Computed values

When a (001) film of MgZr (approximately 10 Å thick, {100} in cubic notation) is calculated with HSE06, the calculated band gap is 0.00 eV.
When Zn substituting for Cu (ZnCu) in Hf4PdCu (No. 65) (1 in every 6 substituted) is calculated with HSE06 (remark: doubtful: it includes the strain energy of another functional's geometry), the substitution energy is -0.23 eV.
We ran SevenNet-0 (machine-learned potential) on Cr3CAs (Cmcm) (remark: not the ground state; doubtful: it relaxed to a cell whose proportions differ from the given one's by over 8%) and found that its volume is 11.4 Å³/atom.
We ran vdW-DF on a neutral Zr-on-Al antisite in Zr6RhAl2 (P-62m) (27-atom cell) and found that its density of states within about 0.4 eV of the Fermi level is 1.034 states/eV per atom.
When Nb2MoRu4Ag (No. 123) is calculated with r2SCAN, the density of states within about 0.4 eV of the Fermi level is 0.771 states/eV per atom.
When the (110) surface of Bi2Si2O7 (C2/m) (16.7 Å film) is calculated with r2SCAN, the surface energy is 0.64 J/m2.
We ran sX-LDA on the (11-20) Ca3SeC3 surface (No. 187) (4.0-Å-thick slab) and found that its calculated smallest direct gap is 1.027 eV.
When the (101) LaTi2Ga4 surface (No. 139) (12.7-Å-thick slab) is calculated with HISS, the calculated band gap is 0.00 eV.
We ran r2SCAN+D3(BJ)-ATM on a neutral K interstitial (K_i) in K2Na3AuO4 (No. 12) (relative to the pure elements, supercell of 30 atoms) and found that its formation energy is 1.36 eV.
We ran PBEsol on BaCdS2 (No. 62) and found that its calculated widest gap near the Fermi level is 1.631 eV and its calculated gap between filled and empty levels is 1.631 eV.
We ran r2SCAN on Hf3Co2Ga4 (No. 174) and found that its lattice constant a is 6.554 Å and its lattice constant c is 3.785 Å.
We ran HSE06+D3(BJ) on a sheet of Nb2CSSe (No. 156) (thickness of 3 layers) (remark: doubtful) and found that its work function is 5.09 eV.
We ran LDA on a (010) film of ScAsTe (film thickness ~8 Å, plane indexed on the ordered lattice, Bi replacing the outermost As atoms) and found that its work function is 4.52 eV.
We ran HSE06 on Pt substituting for Ni in NiAlS2 (I-42d) (10% Pt) (remark: doubtful: it relaxed to a cell whose proportions differ from the given one's by over 8%) and found that its density of states within about 0.4 eV of the Fermi level is 0.011 states/eV per atom, its net spin moment of the cell is 10 μB and its largest spin moment on one atom is 0.963 μB.
When the (100) surface of ScIrGa (Pnma) (6.3 Å film) is calculated with r2SCAN, the density of states within about 0.2 eV of the Fermi level is 0.600 states/eV per atom.
When Cu2Cr3SbSe8 (No. 166) is calculated with PBEsol+DMFT, the largest lasting moment of a d shell in the paramagnet is 3.165 μB and the largest instantaneous moment of a d shell is 3.404 μB.